Simulation summary

With PW91, we obtain for CaMn₄O₈ (R-3m) (-0.5% biaxial strain in the (0001) plane) an average DOS within approximately ±0.4 eV of the Fermi level of 0.389 states/eV per atom, a degree of spin polarisation around E_F of -99.73 % and a maximum spin magnetic moment on a single atom of 2.362 μB. With LDA, we obtain for Nb₂O₈TaV (P2/m) an average DOS within approximately ±0.4 eV of the Fermi level of 0.512 states/eV per atom, a degree of spin polarisation around E_F of 28.32 % and a maximum spin magnetic moment on a single atom of 1.797 μB.